Computed values

Within r²SCAN+SOC, CaInSn4 in Immm (on the lattice of SrInSn4) is found to have a near-Fermi-level density of states (DOS, window half-width ≈ 0.2 eV) of 0.405 states/eV per atom.
Within HSE06, the manganese iron silicide Mn2FeSi in F-43m (remark: doubtful) is found to have a computed band-gap energy of 0.00 eV.
the magnesium cadmium tin oxide MgCd2SnO4 in Imm2 (15 GPa) was studied in r²SCAN, where its volume per atom equals 12.5 Å³ per atom.
the Sm-V-Fe-Co compound SmV2Fe5Co5 in Imm2 was studied in PBE, where its volume per atom equals 12.7 Å³ per atom.
Within HSE06, Rb2CuAgHfTe4 in C222 is found to have an a-axis lattice constant of 6.535 angstrom, a cell parameter along the b axis of 14.99 angstrom, a c-axis lattice parameter of 6.302 angstrom, a calculated density of 5.548 g/cm3, a mean distance to the closest neighbouring atom of 2.950 angstrom and a shortest Te nearest-neighbour distance of 2.670 angstrom.
Within HSE06, Cd2Zn5S7 in R3m (remark: doubtful: it includes the strain energy of another functional's geometry) is found to have a formation enthalpy of -0.86 eV per atom.
Within r²SCAN+rVV10, the Co-Pt-Zn compound CoPt5Zn4 in P4/mmm is found to have a net magnetization of 0.25 μ_B/atom.
Within r²SCAN, Pt2Ni2GeSi in P4mm is found to have a min. optical phonon freq. at Γ (imag. as negative) of 86.00 cm-1.
Within vdW-DF2, tungsten disulfide in Pa-3 is found to have a near-Fermi-level density of states (DOS, window half-width ≈ 0.4 eV) of 1.170 states/eV per atom, a G_VRH of 60.02 GPa, a Hill Young's modulus E_H of 155.3 GPa, a total energy per atom referenced to the 2H (trigonal prismatic) polymorph of 551.5 meV atom⁻¹, a ν_H of 0.294 and a speed of sound (longitudinal, polycrystalline) of 5.309 km s⁻¹. When WS2 (P63/mmc) is measured, the Young's modulus is 302.4 GPa (monolayer).
Within r²SCAN, Cu3AuS2 in R32 is found to have an effective mass of electrons of 0.60 mₑ.
the Co-Li-In compound Co4LiIn3 in P4/mmm was studied in OFR2, where its net magnetization equals 0.48 μ_B/atom.
Within HSE06, MgGaF5 in C2/c (-1.2% biaxial strain in the (100) plane) is found to have a computed min. direct gap of 7.879 eV, a directionally averaged hole effective mass (harmonic mean) of 3.631 mₑ, an E(ε) − E(0) of 2.822 meV atom⁻¹ and a mean in-plane stress (negative in compression) of -2.584 GPa.